Calculated properties

At the SevenNet-0 (machine-learned potential) level, NbNi4Ga in C2/m, No. 12 ((010)-plane biaxial strain: +2%) shows a volume of 12.6 Å³ per atom.